GGA-PBEsol predicts that Pt substituting for Rh in LaMnRhGe2 (I-4m2) (1 in 6) has an electronic density of states near the Fermi level (within about 0.4 eV) of 0.746 states/eV per atom, a near-E_F spin polarization of 3.50 %, a M_tot per cell of 0.428 μB and a maximum local spin moment of 2.885 μB. GGA-PBEsol predicts that a (001) film of LaAuIn (about 12 Å thick (on the ordered crystal's own axes)) has a WF of 3.09 eV. GGA-PBEsol gives La9Ga4 (I4/m) a calculated energy band gap of 0.00 eV. HSE predicts that YRu4Sn6 (No. 121) has an electronic density of states near the Fermi level (within about 0.4 eV) of 0.459 states/eV per atom.